Sr$_{11}$Ru$_{4}$O$_{24}$ [#88] by r2SCAN => gap slope with pressure -2.0 meV/GPa, computed gap slope with log volume 0.21 eV, computed least direct gap slope with log volume 0.12 eV, log moment slope with log volume 0.22, hydrostatic bulk modulus 101 GPa